| crystal | symmetry | method | remark | mean atomic volume [Å3/atom] |
|---|---|---|---|---|
| orthorhombic Au2ClI | Amm2, No. 38 | DFT (LDA) | - | 21.5 |
| hexagonal AsMn3P2Pd3 | P-6, No. 174 | PET-OMat-S (machine-learned potential) | - | 14.7 |
| cubic Cd2InPd | F-43m, No. 216 | DFT-r2SCAN | doubtful | 19.3 |
| monoclinic Al4Ga4N5P3 | Pm, No. 6 | DFT-PBE | - | 14.4 |